Simulation summary

2H-barium nickel trioxide, rhenium-on-nickel substitution (ReNi), 1 in 6 / r2SCAN meta-GGA / unit-cell edge length a: 5.689 Å / cell parameter along the c axis: 4.860 Å / relative change in volume per atom: 3.138 %
hexagonal Co6ScGe6 (P6/mmm), (10-11) slab, 11.3 Å film / HISS / E_vac − E_F: 5.08 eV